Simulation summary

When LiBiBr4 (C2/m) is calculated with r2SCAN+rVV10, the exfoliation energy is 10.9 meV/Å², the exfoliation energy is 52 meV/atom and the exfoliation energy from a better stacking is 11.9 meV/Å².
We ran r2SCAN+rVV10 on TaBS (P-3m1) and found that its exfoliation energy is 23.9 meV/Å², its exfoliation energy is 35 meV/atom, its exfoliation energy from a better stacking is 25.1 meV/Å², its layer states at Fermi level is 0.15 per eV per atom and its layer work function is 5.52 eV.
When BaSrZnGa (R3m) is calculated with r2SCAN+rVV10, the exfoliation energy is 37.3 meV/Å², the exfoliation energy is 162 meV/atom, the layer states at Fermi level is 0.65 per eV per atom, the layer step in vacuum level is 0.03 eV and the layer net moment is 0.64 μB per formula unit.
We ran r2SCAN+rVV10 on RhSe (Cmcm) and found that its exfoliation energy is 27.1 meV/Å², its exfoliation energy is 102 meV/atom, its exfoliation energy from a better stacking is 33.3 meV/Å², its layer states at Fermi level is 0.89 per eV per atom and its layer work function is 4.13 eV.
We ran r2SCAN+rVV10 on BiSiSe3 (R-3) and found that its exfoliation energy is 15.6 meV/Å², its exfoliation energy is 63 meV/atom and its layer ionisation energy is 5.99 eV.
We ran r2SCAN+rVV10 on Hf2SbSe2 (R-3m) and found that its exfoliation energy is 20.6 meV/Å², its exfoliation energy is 53 meV/atom, its layer states at Fermi level is 0.40 per eV per atom, its layer work function is 4.58 eV and its layer thickness between outermost nuclei is 6.57 Å.
We ran r2SCAN+rVV10 on SrCoSi (P4/nmm) and found that its exfoliation energy is 56.7 meV/Å², its exfoliation energy is 142 meV/atom, its layer states at Fermi level is 0.85 per eV per atom, its layer work function is 2.85 eV and its layer thickness between outermost nuclei is 5.28 Å.
When Cr2Se2IBr (Pmm2) is calculated with r2SCAN+rVV10, the exfoliation energy is 15.6 meV/Å², the exfoliation energy is 48 meV/atom and the layer step in vacuum level is 0.41 eV.
When MgGeBr4 (C2/m) is calculated with r2SCAN+rVV10, the exfoliation energy is 11.9 meV/Å², the exfoliation energy is 53 meV/atom, the layer ionisation energy is 6.52 eV and the layer electron affinity is 3.45 eV.
When niobium diselenide (NbSe2) (P-6m2) is calculated with r2SCAN+rVV10, the exfoliation energy is 14.1 meV/Å², the exfoliation energy is 49 meV/atom, the exfoliation energy from a better stacking is 22.4 meV/Å² and the layer ionisation energy is 5.61 eV.
We ran r2SCAN+rVV10 on silver telluride (Ag2Te) (P42_12) and found that its exfoliation energy is 26.3 meV/Å², its exfoliation energy is 140 meV/atom, its layer ionisation energy is 5.54 eV and its layer electron affinity is 4.53 eV.
When BiIBr4 (C2/c) is calculated with r2SCAN+rVV10, the exfoliation energy is 8.1 meV/Å², the exfoliation energy is 31 meV/atom, the exfoliation energy from a better stacking is 10.7 meV/Å² and the layer ionisation energy is 6.90 eV.
When ZnVCl4 (P2/m) is calculated with r2SCAN+U+rVV10, the exfoliation energy is 13.3 meV/Å², the exfoliation energy is 49 meV/atom, the layer ionisation energy is 6.17 eV and the layer electron affinity is 2.95 eV.
We ran r2SCAN+rVV10 on LiHgAsCl6 (C2) and found that its exfoliation energy is 21.9 meV/Å², its exfoliation energy is 91 meV/atom and its exfoliation energy without relaxing the layer is 32.7 meV/Å².
We ran r2SCAN+rVV10 on Th2H2SeS2 (R-3m) and found that its exfoliation energy is 17.3 meV/Å², its exfoliation energy is 35 meV/atom and its layer ionisation energy is 7.52 eV.
When NiPtTe2 (R3m) is calculated with r2SCAN+rVV10, the exfoliation energy is 39.3 meV/Å², the exfoliation energy is 128 meV/atom, the layer states at Fermi level is 0.56 per eV per atom, the layer step in vacuum level is 0.12 eV and the layer thickness between outermost nuclei is 3.84 Å.
We ran r2SCAN+rVV10 on Ni2Al2Se5 (P-3m1) and found that its exfoliation energy is 15.9 meV/Å², its exfoliation energy is 21 meV/atom, its layer ionisation energy is 4.30 eV and its layer electron affinity is 3.62 eV.
When C14H8N2O6U (P-1) is calculated with r2SCAN+rVV10, the exfoliation energy is 13.8 meV/Å², the exfoliation energy is 34 meV/atom, the layer ionisation energy is 6.19 eV and the layer electron affinity is 4.48 eV.
When C5H9LiO2 (P2_1/c) is calculated with r2SCAN+rVV10, the exfoliation energy is 9.9 meV/Å², the exfoliation energy is 6 meV/atom, the layer ionisation energy is 6.38 eV, the layer electron affinity is 0.66 eV and the layer thickness between outermost nuclei is 13.43 Å.
We ran r2SCAN+rVV10 on C4H2CuN2O2 (C2/c) and found that its exfoliation energy is 11.6 meV/Å², its exfoliation energy is 16 meV/atom, its exfoliation energy from a better stacking is 11.8 meV/Å² and its layer ionisation energy is 6.25 eV.
We ran r2SCAN+rVV10 on Zr3TiTe20 (Amm2) and found that its exfoliation energy is 16.7 meV/Å², its exfoliation energy is 76 meV/atom, its layer step in vacuum level is 0.02 eV, its layer thickness between outermost nuclei is 5.39 Å and its layer spacing in the crystal is 7.35 Å.
When Sr5Ag2N (Fmmm) is calculated with r2SCAN+rVV10, the exfoliation energy is 43.0 meV/Å², the exfoliation energy is 215 meV/atom, the exfoliation energy from a better stacking is 43.2 meV/Å², the layer states at Fermi level is 0.68 per eV per atom and the layer work function is 2.74 eV.
We ran r2SCAN+rVV10 on AlTaS4 (P2/m) and found that its exfoliation energy is 17.9 meV/Å², its exfoliation energy is 62 meV/atom, its exfoliation energy from a better stacking is 19.6 meV/Å² and its layer ionisation energy is 6.44 eV.
When PtCr2Te6 (P-31m) is calculated with r2SCAN+rVV10, the exfoliation energy is 23.2 meV/Å², the exfoliation energy is 104 meV/atom, the exfoliation energy without relaxing the layer is 34.1 meV/Å², the exfoliation energy from a better stacking is 23.9 meV/Å² and the layer states at Fermi level is 0.27 per eV per atom.